[ωB97M-V with measured sublimation enthalpies] reaction Ru(cymene)(tmm)(g) + 14 HCHO(g) → Ru(s) + 7 C2H2(g) + 14 CO(g) + 17 H2(g), cymene: p-cymene, tmm: trimethylenemethane (remark: this method missed its lab check): enthalpy of reaction at 298 K = 15.43 eV
[RPBE] Re_3/TaC(100) (clean surface), lowest form found, unreacted with the surface (remark: the same calculation in r2SCAN+rVV10 missed its lab check): energy per atom to break the cluster up completely into isolated adatoms on the surface = 1.33 eV, energy to remove one atom from the cluster as an isolated adatom = 2.02 eV, excess energy per atom relative to the bulk metal = 2.08 eV, cohesive energy per atom of the adsorbed cluster, including its bonding to the surface, vs. free atoms (positive = bound) = 4.96 eV